Simulation summary

compound, space group, case, theory, remark, result
rutile TiO2, P4_2/mnm, "W dopant on a Ti site, charge +1, spin 1/2, about D2h symmetry, nucleus: Ti with 6 O at 1.93 to 1.99 Å, 2.98 Å from the atom with the most spin, mean of 2 alike", r2SCAN on HSE06 geometries, -, site spin magnetisation (Voronoi-cell integration) 0.058 electrons
ZnInGaO4, R3m, "La on In's site, ordered model, neutral", PBEsol, its small supercell probably lowers the symmetry, d(La–O) for the 4 closest O atoms 2.37 Å; La–O bond-stretching force constant (4 nearest O neighbours) 4.2 eV/Å²; lanthanum–oxygen separation for the 5th to 6th closest neighbouring oxygen atoms 2.38 Å; La–O stretching force constant for the 5th to 6th nearest O atoms 4.0 eV/Å²
the gas-phase ion-pair formation e⁻ + InMe2I → InMeI⁺ + CH3⁻ + e⁻, -, -, r2SCAN-D4//ωB97X-D3(BJ), not checked against measurements, thermodynamic threshold energy at 0 K 9.22 eV
gaseous SiF(NH2)3, -, name: triaminofluorosilane, B2GP-PLYP-D3(BJ)//ωB97X-D3(BJ), not checked against measurements, vertical ionization potential 9.50 eV; adiabatic ionization energy 8.99 eV
the reaction Ru(chd)(CO)3* → Ru(cyclo[CH2CHCHCHCHCH])(CO)3* + H* on Ru(0001) precovered with 3.8 NH per nm², -, "1.59 nm² cell, chd: 1,3-cyclohexadiene", harmonic transition-state theory on RPBE//rev-vdW-DF2, "may be too fast, as any rise to the separated fragments isn't counted", "log10 of the forward rate constant in s⁻¹ at 200 °C 4.8; log10 of the forward rate constant in s⁻¹ at 300 °C 6.4; log10 of the forward rate constant in s⁻¹ at 400 °C 7.5; log10 of the reactive sticking coefficient at 300 °C, neglecting site blocking by the layer -9.4"
As dangling bond with mixed Al/Ga/In back bonds (one of each) near the As-terminated In0.5Ga0.5As(001)/Al2O3 interface, -, "1.0 Å into the In0.5Ga0.5As from interface 2, the lower As-terminated (001) face of In0.5Ga0.5As against Al2O3, total charge 0, reaction: As-H → bare As + H in a nearby bond", r2SCAN, one path at one site in one model; the bonds that change differ from those named; the products have a lower arrangement; only H's modes are counted; not checked against measurements, "forward-barrier shift from zero-point motion with hydrogen -0.122 eV; ZPE(TS) − ZPE(initial state), D isotope -0.087 eV; ΔZPE‡_rev (H) -0.108 eV; ΔZPE of the reverse barrier with deuterium -0.076 eV; reaction ZPE change, products minus reactants, with ¹H -0.014 eV; zero-point vibrational energy (ZPVE) correction to the energy of reaction, deuterium case -0.010 eV"
wurtzite GaN, P63mc, "interstitial N next to interstitial N, charge +1, spin 1/2, about C1 symmetry, nucleus: Ga with 4 N at 1.93 to 1.94 Å, 2.72 Å from the atom with the most spin", r2SCAN on HSE06 geometries, the isotropic part lacks core polarization; in a test radical the isotropic part was over 25% off the all-electron value, ⁶⁹Ga isotropic hyperfine coupling 62.5 MHz; dipolar hyperfine coupling T(⁶⁹Ga) (A∥ = A_iso + 2T) 3.97 MHz
amorphous gallium zinc oxide with an atomic Ga:Zn ratio of 1:5, -, "Zn atom (bonded to 3 O at 1.85 to 1.91 Å), quenched structure 1, no defects", r2SCAN with semicore states, such values missed their lab check; a learned potential made the glass, ⁶⁷Zn NMR quadrupolar coupling parameter C_Q 56.9 MHz
isolated neutral N–La atom pair, -, energetically most favorable electronic state identified, scalar-relativistic r2SCAN, -, ΔE from the lowest to the next-lowest electronic configuration found at R = 0.9 Å 0.17 eV; ΔE from the lowest to the next-lowest electronic configuration found at R = 1 Å 0.59 eV
gaseous CrOBr, -, name: bromooxochromium, CCSD(T)//ωB97X-D3(BJ), not checked against measurements; a ground state's spin is unsure; spin-contaminated, adiabatic ionization energy 9.03 eV
Si(110) slab with one H adsorbed on each Si atom of the top layer, -, "reaction SiH3Me → SiH2Me* + H* (opening one of the surface's Si-Si bonds; SiH3Me = methylsilane), 1.25 nm² periodic slab, gas held at 10 Pa", transition-state theory on HSE06-D3(BJ)//r2SCAN+rVV10, r2SCAN+rVV10 missed its lab check on sticking probabilities; with estimated vibrations, log10 of the forward rate constant from the adsorbed state (s⁻¹) at 250 °C -12.6
vacant O site near the boundary between non-crystalline SiO2 and non-crystalline InGaZnO4 (model 2), -, "in the amorphous InGaZnO4, 3.2 Å away from interface 1", r2SCAN, one site in one model; the glass itself may hold the carrier; a nearby site is lower; a lower state of another sort isn't counted; a lower structure may be missing; the same calculation in HSE06 missed its lab check, "ε(+2/0) − E_VBM, a-InGaZnO4 1.36 eV"
hydrogenated amorphous silicon carbide (SiC:H) with 42% H (modelled as Si40C44H60), -, "reaction Si-H + HF → Si-F + H2 of one molecule with one Si-H bond, at one 1.49 Å bond picked for a low transition state, with the attacked Si bonded to H at 1.49, C at 1.85, C at 1.93 and C at 1.97 Å, and the leaving H to 1 Si, at the transition state", r2SCAN+rVV10, the glass is a bond-switching model, Bader charge on the attacked Si atom 2.71 e; q_Bader(leaving H) -0.47 e; net Bader charge on the reacting molecule's F -0.77 e; Bader charge on the transferred H atom 0.42 e
(0001) face of beta-Si3N4 carrying 6.0 NH2 and 6.0 NH groups per square nanometer, -, "etch step (*N)2SiF2 + HCOOH(g) → (*N)SiF2(OCHO) + *NH (HCOOH breaking the Si-N back bond; once the site has reacted with 1 HF; the site also has a dative bond to *NH2), 1.50 nm² slab model", transition-state theory on RPBE//r2SCAN+rVV10, r2SCAN+rVV10 missed its lab check on barriers, log10 of the elementary-step rate per free surface site in s⁻¹ from the gas at p = 1 Torr and T = 250 °C -40.6; log10 of the elementary-step rate per free surface site in s⁻¹ from the gas at p = 1 Torr and T = 600 °C -24.6; log₁₀ of the surface reaction rate constant k (s⁻¹) from the adsorbed state at 25 °C -61.6; log₁₀ of the surface reaction rate constant k (s⁻¹) from the adsorbed state at 250 °C -30.4
"NH bound to hydroxylated monoclinic HfO2(-111), areal OH densities: terminal 2.3/nm², bridging 2.3/nm²", -, "intact molecule, surface coverage 0.76 nm^-2", HSE06-D3//r2SCAN+rVV10, not checked against measurements, adsorption energy E_ads (negative = exothermic) -2.09 eV
copper interstitial in amorphous CaMgSi2O6, -, "q = 0, cell-to-cell mean", HSE06 on r2SCAN geometries, not checked against measurements; a learned potential made the glass, Em for migration 10 Å away from the lowest-energy site 1.35 eV
Ni-for-Pt substitution in a freestanding 1T-phase PtSe2 monolayer, -, -, r2SCAN+rVV10, such values missed their lab check, acceptor ionization energy (0/−1) 1.42 eV; (0/−1) level's depth below the conduction band minimum 0.15 eV; (0/-1) transition level referenced to vacuum -4.53 eV; (−1/−2) level relative to the valence band maximum 2.27 eV; (−1/−2) level's depth below the conduction band minimum -0.70 eV; (-1/-2) transition level referenced to vacuum -3.68 eV
the reaction SiClOC(CH3)(CHC(CH3)(O))* → SiOC(CH3)(CHC(CH3)(O))* + Cl* on Ni/Si-terminated NiSi(111), -, -, r2SCAN+rVV10//rev-vdW-DF2, the same calculation in rev-vdW-DF2 missed its lab check, Ea from the adsorbed reactant 0.70 eV
gas-phase dissociative ionization e⁻ + SnMeI → SnI + CH3⁺ + 2 e⁻, -, -, B2GP-PLYP-D3(BJ)//ωB97X-D3(BJ), not checked against measurements, thermodynamic threshold energy at 0 K 12.03 eV
wurtzite AlN with Ga on 66.7% of the cation sites, -, "stress-free, one quasi-random Ga32Al16N48 cell", r2SCAN+rVV10, the same calculation in HSE06 missed its lab check, calculated VBM–CBM gap (counting any defect levels) 3.14 eV
bixbyite In2O3, Ia-3, "Ni dopant on an In site, charge 0, spin 1/2, on the In site with 6 O at a mean 2.18 Å, about Ci symmetry, nucleus: In with 6 O at 2.11 to 2.25 Å, 3.79 Å from the atom with the most spin, mean of 2 alike", PBEsol on HSE06 geometries, the isotropic part lacks core polarization, A_iso(¹¹⁵In) -0.40 MHz; anisotropic ¹¹⁵In hyperfine interaction constant b (A∥ = a + 2b) -0.39 MHz
TiAl3, I4/mmm, "Pt on Al's site, the lowest of the inequivalent sites", r2SCAN, not checked against measurements, dissolution energy of Pt with elemental bulk Pt and Al as reference states -0.84 eV
bare Mo(110) surface, -, "reaction triazole → C2H2N3* + H* (by C-H scission; triazole = 1,2,4-triazole), slab cell with a surface area of 1.12 nm²", rev-vdW-DF2//r2SCAN+rVV10, r2SCAN+rVV10 missed its lab check on barriers, activation barrier from the adsorbed state 0.85 eV; ΔE‡ relative to the separated reactants -1.27 eV
beta-Ga2O3, -, "Pt dopant on a Ga site, Wyckoff position 4i, 6-fold coordinated by O, average bond length 2.00 Å", r2SCAN, -, platinum Bader net charge at a total defect charge of +2 1.80 e; platinum Bader net charge at a total defect charge of +1 1.66 e
ordered PbZr0.5Ti0.5O3, R3m, "F dopant on an O site, at the 9b lattice site, whose 1 titanium and 1 zirconium neighbours lie at a mean distance of 2.05 Å", HSE06, the host's gap is unsure; this method missed its lab check, (+1/0) level relative to the valence band maximum 3.10 eV; donor ionization energy (+1/0) 0.83 eV
a-Al2O3 slab with 7.2 surface OH per nm², -, "reaction [C4H12NSi]* + Mo(MeCp)(CO)2(NO) → [C4H12NSi]Mo(MeCp)(CO)(NO)* + CO (Mo(MeCp)(CO)2(NO) = dicarbonyl(methylcyclopentadienyl)(nitrosyl)molybdenum) at a full inhibitor layer of bis(dimethylamino)dimethylsilane (bound by SiMe2(NMe2)2 + H* → SiC4H12N* + C2H7N; 1.8 per nm²), slab cell with a surface area of 1.11 nm²", HSE06-D3(BJ)//r2SCAN+rVV10, not checked against measurements; an unconfirmed saddle; one patch of a glass that a learned potential made; the slab has a lower form, ΔE‡ relative to the separated reactants 1.42 eV; activation barrier from the adsorbed state 2.09 eV
Lu2ReC2, Pnma, "r2SCAN-relaxed structure, b < a < c", r2SCAN, -, "product of bulk resistivity and electron mean free path for current along a, with constant mean free path 23.2 ×10⁻¹⁶ Ω m²; ρ₀λ product along b (constant mean free path approximation) 21.0 ×10⁻¹⁶ Ω m²; ρ₀λ product along c (constant mean free path approximation) 33.0 ×10⁻¹⁶ Ω m²; resistivity-mean free path product ρλ in the constant-λ approximation (from the orientationally averaged conductivity) 24.8 ×10⁻¹⁶ Ω m²"
a-SiO2 slab with 4.1 surface OH per nm², -, "reaction O-H* + Mo(NMe2)4 → O-Mo(NMe2)3* + HNMe2 (Mo(NMe2)4 = tetrakis(dimethylamido)molybdenum), slab cell with a surface area of 1.45 nm²", r2SCAN+rVV10, one patch of a glass that a learned potential made; the slab has a lower form, length of the new Mo-O bond in the product 1.97 Å
adsorbed MoO on Si-terminated Mo5Si3(110), -, -, RPBE//rev-vdW-DF2, the same calculation in rev-vdW-DF2 missed its lab check, "formation energy relative to Mo(s), H2O(g) and H2(g) 0.17 eV"
a-In–Ga–Zn–O with cation ratio In:Ga:Zn = 3:1:2, -, "O atom (bonded to 4 Zn at 1.94 to 1.99 Å), quenched structure 3, no defects", LAK on r2SCAN geometries, "such values missed their lab check; a learned potential made the glass; the sign means little, as η is near 1", ¹⁷O quadrupolar coupling constant C_Q -0.57 MHz
NH3 adsorbed on Si/Ti-terminated Ti5Si3(0001), -, -, detailed balance with unit sticking on RPBE//rev-vdW-DF2, the same calculation in rev-vdW-DF2 missed its lab check on binding energies; the program warned about an electronic state, log10 of the desorption rate constant in s⁻¹ at 200 °C 7.8; log10 of the desorption rate constant in s⁻¹ at 300 °C 9.1; log10 of the desorption rate constant in s⁻¹ at 400 °C 10.0
the fourth intermediate in the aqueous cleavage of the Si-N bond of Si(NH2)3-NHSi(CH3)3 (a cluster model of SiCN) by HF with H3O⁺, -, "3 further explicit waters, etchant at 1 mol/L, its parts already together, associative path; at this point: adduct", ωB97M-V/SMD//B3LYP-D4, -, WBI(Si–N_leaving) 0.49; IAO charge on the central Si atom 1.78 e; IAO partial charge of the leaving nitrogen atom -0.92 e